According to AM05+U, Cu2ScGaO4 (space group P-3m1) has a theoretical direct band gap of 2.074 eV.
According to PBE, a 2D form of Bi2Te3 (dibismuth tritelluride) has an E_vac − E_CBM of 4.5 eV.